Computed values

Compound  Space group  Case  Functional  Remark  Result
substitutional nitrogen (N_O) with additional fluorine near the a-Al₂O₃/a-InGaZnO₄ heterointerface  -  6.5 Å into the amorphous InGaZnO4 from interface 1  DFT (r2SCAN)  one site in one model; includes a wider rearrangement of the stack; an unsure charge correction; its depth differs with its charge; not checked against measurements  binding energy with respect to atomic F (positive = exothermic binding) at EF = EV of amorphous InGaZnO₄ 4.88 eV; binding energy with respect to atomic F (positive = exothermic binding) at EF = EV + Eg/2 of amorphous InGaZnO₄ 4.12 eV
bare Si(100), with buckled dimers (p(2×2))  -  C atom (bonded to N and 2 C; one of 2 alike) of intact adsorbed benzotriazole, coverage 0.85 per nm²  r²SCAN ΔSCF on r²SCAN+rVV10 geometries  its lab check passed, but had no case like this; less sure, as electrons probably drifted into a level that the hole pulls down  carbon 1s ionisation energy referred to the adsorbate-free surface's vacuum level after calibration against a single measured line 291.01 eV
AlMe3 adsorbed on bare Ge(100), with buckled dimers (p(2×2))  -  coverage 0.78 per nm², reacted: split into AlC2H6 (on Ge) and CH3 (on Ge), 1 Al-C bond opened  r²SCAN+rVV10  this method missed its lab check; counts from the monomer, though the vapour can be largely dimers; other products may be lower  reactive adsorption energy from the gas (negative if exothermic) -1.95 eV
Pt2 Ta1  Cmcm, orthorhombic  r2SCAN structure, axes c < b < a  DFT (PBEsol)  -  ρλ along the a axis at constant λ 18.5 ×10⁻¹⁶ Ω m²; (ρ₀λ)_b, constant mean free path 15.7 ×10⁻¹⁶ Ω m²; product of bulk resistivity and electron mean free path for current along c, with constant mean free path 13.6 ×10⁻¹⁶ Ω m²; resistivity-mean free path product ρλ in the constant-λ approximation (from the orientationally averaged conductivity) 15.7 ×10⁻¹⁶ Ω m²
gas-phase reaction Mo(CH2CHCHCH2)3 → Mo(CH2CHCHCH2)2 + CH2CHCHCH2  -  -  a collision-limit estimate on ωB97M-V//PBE0-D3(BJ) with Lindemann falloff  not checked against measurements; unsure, as CCSD(T) disagrees; a ground state's spin is unsure; the products need a change of spin  log10(k_max / s⁻¹) at 300 °C in 100 Pa N₂, with k_max an upper bound on the rate constant 6.0
elementary step CH₃CH(CH₃)NC(CH₃)NC(CH₂)CH₂* + * → CH₃C(CH₃)NC(CH₃)NC(CH₂)CH₂* + H* on Cu(111)  -  -  optB88-vdW//rev-vdW-DF2  the same calculation in rev-vdW-DF2 missed its lab check  activation energy (Ea) relative to the adsorbed reactant state 1.27 eV
chlorine incorporated in place of oxygen in an amorphous Ga-Zn-O network (Ga-to-Zn ratio of 1 to 1)  -  at an O site originally bonded to Ga at 1.79 Å, Zn at 1.90 Å, Zn at 1.95 Å  HSE06 (relaxed in HSE06)  a learned potential made the glass; not checked against measurements; one site in one model; the ion has left its site, so it's more like an interstitial near a neutral vacancy  (+1/-1) transition level below the conduction band 0.35 eV
amorphous InGaZnO4 of low density (5.24 g/cm³)  -  O atom (bonded to 2 In and 2 Zn; 3.85 Å from the defect) at an O vacancy holding one H (charge -1; as H on metal; the missing O was bonded to 1 Ga and 2 Zn; nearest metals Zn at 1.6 Å, Ga at 1.7 Å, Zn at 2.1 Å, Zn at 2.8 Å and Zn at 3.7 Å)  HSE06 on r²SCAN geometries  such values missed their lab check; a learned potential made the glass; it may ionize in a larger cell; metals trap two of the electrons, and in HSE06 such forms are almost never as stable as charge +1; the sign means little, as η is near 1  ¹⁷O quadrupolar coupling constant C_Q 1.43 MHz
otherwise uncovered silicon (001) surface with 2×1 periodicity  -  reaction SiH2Cl* → SiHCl* + H* (decomposition of an adsorbed fragment; the group's H moves to a surface Si atom that is three or more bonds from its site, and its Si atom bonds to a surface Si atom that is two bonds from its site) at the two atoms of one dimer (Si-SiH2Cl and Ge-Cl), 2.36 nm² cell  RPBE//r²SCAN+rVV10  r2SCAN+rVV10 missed its lab check on barriers; a bare dimer is flat rather than buckled in some state; a spin crossing wasn't calculated; its electronic state is in doubt  energy barrier 1.12 eV; Ea,rev 1.33 eV
D024 TiPt₃  -  r2SCAN structure  DFT (r2SCAN)  -  ρλ along the a axis at constant λ 92.4 ×10⁻¹⁶ Ω m²; product of bulk resistivity and electron mean free path for current along c, with constant mean free path 50.1 ×10⁻¹⁶ Ω m²; resistivity-mean free path product ρλ in the constant-λ approximation (from the orientationally averaged conductivity) 72.1 ×10⁻¹⁶ Ω m²
O_i near the a-HfO₂/a-InGaZnO₄ interface  -  0.5 Å into the amorphous HfO2 from interface 1, bonded to 1 O + 1 Zn at charge +2, bonded to 1 Hf + 1 In + 1 Zn at charge -2  hybrid DFT (HSE06)  one site in one model; its depth differs with its charge; this method missed its lab check  isotropic hyperfine coupling constant A_iso of the 17O nucleus with the most spin density, charge state +1 -48.5 MHz
rutile TiO₂ with 1 Ti replaced by Mg and 1 oxygen vacancy in a supercell of 8 formula units  -  lowest arrangement found, (101) film clamped to the lattice of MoO2, space group P1  DFT (LDA)  not checked against measurements; for one orientation of the dopants  elastic strain energy relative to the stress-free state 75.4 meV per formula unit; mean of the two in-plane principal stresses (tension taken as positive) 9.4 GPa; in-plane epitaxial strain applied through basal lattice constant a (positive for tension) 5.46 %; strain applied to the film plane via the c lattice parameter (tension positive) -6.57 %
α-cristobalite SiO2(101) with 4.9 single silanols per nm²  -  etch step (*O)3SiH + HCl(g) → (*O)3SiCl + H2(g) (HCl replacing H), 1.63 nm² cell  HSE06-D3(BJ)//r²SCAN+rVV10 with a CCSD(T) cluster correction  not checked against measurements  reactant adsorption energy (negative if bound) -0.48 eV; ΣE(isolated products) − ΣE(isolated reactants) -0.90 eV; ΔE_rxn from isolated reactants to adsorbed products (before desorption) -0.97 eV; desorption energy of the gas-phase product 0.08 eV
amorphous indium-zinc oxide (1:1 In:Zn)  -  O atom (bonded to 3 In; to 3 In and 1 Zn without the defect; 2.98 Å from the defect) at an O vacancy holding one H (charge -1; as H on metal; the missing O was bonded to 2 In and 1 Zn; nearest metals In at 1.6 Å, In at 1.8 Å, Zn at 2.3 Å, In at 3.2 Å and In at 3.3 Å)  DFT (r2SCAN)  such values missed their lab check; a learned potential made the glass; the structure isn't a minimum in HSE06; it may ionize in a larger cell; metals trap two of the electrons, and in HSE06 such forms are almost never as stable as charge +1  ¹⁷O quadrupolar coupling constant C_Q 4.65 MHz; EFG asymmetry parameter η 0.43
cubic diamond (C)  -  Pd_C defect, charge +2, no free-carrier scattering, 1e20 defects/cm³  r²SCAN + T-matrix and Boltzmann transport  this method missed its lab check on dopants that give free carriers  avg. phonon-defect relaxation rate 1/τ_def (f = 4 THz) 10 ns⁻¹; avg. phonon-defect relaxation rate 1/τ_def (f = 6 THz) 1100 ns⁻¹; avg. phonon-defect relaxation rate 1/τ_def (f = 8 THz) 64 ns⁻¹; avg. phonon-defect relaxation rate 1/τ_def (f = 12 THz) 41 ns⁻¹; avg. phonon-defect relaxation rate 1/τ_def (f = 16 THz) 88 ns⁻¹; avg. phonon-defect relaxation rate 1/τ_def (f = 24 THz) 110 ns⁻¹
ordered InAs₀.₂₅P₀.₇₅  P-43m, cubic  H_P defect, an ordered alloy  hybrid DFT (HSE06)  -  (+2/0) transition level above the valence band 0.53 eV; (+2/0) transition level below the conduction band 0.61 eV
SiCl* → Cl* + Si* on Si-precovered Rh(211) (23.4 Si atoms/nm²)  -  1.07 nm² cell  optB88-vdW//rev-vdW-DF2  the same calculation in rev-vdW-DF2 missed its lab check on clean surfaces' barriers; the layer has a lower arrangement that the search missed; the barrier may be far too high, as the path may not begin at the reactant's lowest pose; the surface itself rearranges; counts from the reactant's rearranged layer; the top may be too high, as its layer is in a higher form than the reactant's; only an estimate, as no saddle converged  ΔETS relative to the clean surface (gas-phase reference for both) 5.57 eV
tetragonal (P42/nmc) ZrO2 with Sr on 3.12% of the cation sites and compensating vacancies on 1.56% of the O sites  -  clamped to the polar phase's (111) plane at +2% biaxial strain, in its own lowest orientation, one quasi-random Zr31SrO63 cell  r²SCAN+rVV10  the tetragonal cell is distorted, and is tetragonal only on average  Sr effective coordination number 6.9; mean Sr bond length 2.482 angstrom; Zr effective coordination number 6.6; mean Zr bond length 2.152 angstrom; O effective coordination number 3.3; mean O bond length 2.156 angstrom
SiH₃CH₂CHCH₂* → SiH₂CH₂CHCH₂* + H* step on the Si-terminated RhSi(011) slab (MnP prototype, axes b < a < c)  -  -  rev-vdW-DF2  this method missed its lab check; it probably has a faster way to split; the saddle is mainly another motion than the bond's breaking  activation energy (Ea) relative to the adsorbed reactant state 0.15 eV; Ea,app (from the gas-phase reactant) -0.89 eV
first intermediate in the aqueous cleavage of the Si-Si bond of SiH2(OH)-SiH(SiH3)2 (a cluster model of silicon) by HF2⁻  -  3 further explicit waters, etchant at 1 mol/L, associative path; at this point: adduct  B3LYP-D4/C-PCM  -  Si-Si bond distance (bond to the leaving group) 2.360 angstrom; internuclear separation R(Si–F) of the new bond 1.778 angstrom; angle between the newly bound group and the leaving group at the reaction center 88 degrees
W at the Σ5 (310)[001] symmetric tilt grain boundary in fcc Ir  -  substituting for Ir, 4.28 solute atoms per nm²  PBEsol with spin–orbit coupling + Landauer transport  the same calculation in r2SCAN missed its lab check on pure metals' clean boundaries; may not be converged  solute contribution to the specific grain boundary resistance 0.187 fΩ m²; AR 1.01 fΩ m²; mean reflection coefficient for electrons 66.4 %; conductance per area from the Landauer formula 0.6553 ×10¹⁵ S/m²
TaN(100) (cubic, clean, distorted)  -  surface Ta atom (bonded to 5 N, and to O of the adsorbate; 0.1 Å below the adsorbate-free surface's top heavy atom) beside reacted N2O (split into N2 (on Ta) and O (on Ta)), coverage 0.65 per nm²  r²SCAN+rVV10  the thin slab distorts; the surface is metastable, as it has a lower form; other products may be lower  shortest Ta–N bond length 2.20 angstrom; max. Ta-N bond distance 2.66 angstrom; interatomic distance of the Ta-O bond (substrate to adsorbate) 1.72 angstrom
4H-SiC  -  Fe_Si defect, 4H polytype, charge 0, spin 2, on the hexagonal site of Si, about Cs symmetry, nucleus: Fe with 4 C at 1.98 Å, part of the defect and with the most spin  DD-PBE0 on HSE06 geometries  -  integrated spin magnetization in the atom's Voronoi volume 3.445 electrons
ferroelectric orthorhombic HfO₂  -  Ti_Hf defect, in its lowest form at each charge  hybrid DFT (HSE06)  not checked against measurements  ΔEf (q = 0) at a hydrostatic volume change ΔV/V0 = -1.5% -89 meV; ΔEf (q = 0) at a hydrostatic volume change ΔV/V0 = +1.5% 60 meV; E_form(ε_biax = -2%) − E_form(ε_biax = 0), (001) plane, q = 0 -209 meV; E_form(ε_biax = +2%) − E_form(ε_biax = 0), (001) plane, q = 0 35 meV; formation energy relative to the unstrained crystal at -1% strain under [100] uniaxial stress, defect charge 0 -11 meV; formation energy relative to the unstrained crystal at +1% strain under [100] uniaxial stress, defect charge 0 -8 meV
gas-phase reaction SiH2(NHtBu)2 + NH3 → SiH(NH2)(NHtBu)2 + H2  -  -  CCSD(T)//PBE0-D3(BJ)  -  ΔH(298 K) of reaction -57.4 kJ/mol
wurtzite ZnO  P6₃mc, hexagonal  Rh_Zn defect, net spin 1 μB at charge +2 and 2 μB at charge +1  hybrid DFT (HSE06)  such energies were too low in their lab check  vertical luminescence energy for conduction-band electron capture, initial defect charge +2 0.73 eV; E_abs for hole photoemission to the valence band from q = +2 (vertical) 1.81 eV
amorphous In-Ga oxide (In:Ga = 2:1)  -  O atom (bonded to 2 In and 1 Ga; 2.92 Å from the defect) at an O vacancy (charge 0; the missing O was bonded to 2 In and 1 Ga; nearest metals In at 1.7 Å, In at 1.7 Å, Ga at 2.6 Å, Ga at 3.1 Å and Ga at 3.3 Å)  DFT (r2SCAN)  such values missed their lab check; a learned potential made the glass; it may ionize in a larger cell  ¹⁷O quadrupolar coupling constant C_Q 5.20 MHz; EFG asymmetry parameter η 0.21
Zr–O bond cleavage in Zr(OH)₂F-OZr(OH)₃ (a cluster model of ZrO₂) by H₂O₂ in aqueous solution with the reagent's O–O bond left intact  -  3 further explicit waters, etchant at 1 mol/L, an alternative to the lowest path found, a path on which the metal first binds the new group  r²SCAN-D4/SMD//B3LYP-D4  this method missed its lab check; rough, as a constrained structure stands in for a saddle; the metal has fewer neighbors than in many solids, so may react far more easily than its film; the metal may hold too few waters; ωB97M-V's barriers on metals are below measured ones; forms with a further bridge, which can be much lower, were left out  Gibbs free energy of activation ΔG‡ at 25 °C for the greatest climb from the reactants or any previously reached minimum 93.1 kJ/mol
pristine Ru(0001)  -  reaction [C4H7O]* + Hf(NMe2)4 → NMe2* + [C4H7O]Hf(NMe2)3* (Hf(NMe2)4 = tetrakis(dimethylamido)hafnium) at a full inhibitor layer of butanal (bound by butanal → C4H7O* + ½ H2; 3.8 per nm²), less one molecule per cell,, 1.57 nm² cell  rev-vdW-DF2//r²SCAN+rVV10  not checked against measurements  reaction energy with the products still adsorbed, referenced to the separated reactants -1.35 eV
an isolated pair of neutral Ca and Nb atoms  -  lowest electronic state found, classical scattering by the repulsive part of the potential, Ca striking Nb at rest, by laboratory energy  scalar-relativistic r²SCAN  not checked against measurements  nuclear stopping power per unit atomic number density at 143 eV 244 eV Å²; nuclear stopping power per unit atomic number density at 429 eV 447 eV Å²; nuclear stopping power per unit atomic number density at 1431 eV 781 eV Å²; nuclear stopping power per unit atomic number density at 4294 eV 1140 eV Å²
Y-doped tetragonal (P42/nmc) ZrO₂ with Y on 12.5% of cation sites and compensating vacancies on 3.12% of O sites  -  clamped to the polar phase's (111) plane at +2% biaxial strain, in its own lowest orientation, one quasi-random Zr28Y4O62 cell  DFT (PBEsol)  not checked against measurements; the tetragonal cell is distorted, and is tetragonal only on average  shortest cell edge in the pseudocubic setting 5.163 angstrom; middle pseudocubic lattice parameter 5.164 angstrom; max(apc, bpc, cpc) 5.187 angstrom
Ni1 Si2  Fm-3m, cubic  random substitution of silicon by phosphorus, 5.8 per 100 lattice sites, or 9% of the Si sites  DFT (PBEsol)  -  RMS atomic displacement from lattice sites 0.03 angstrom; largest principal strain against the perfect crystal at equal volume (in any cell, uncertain by up to 2 points) 0.4 %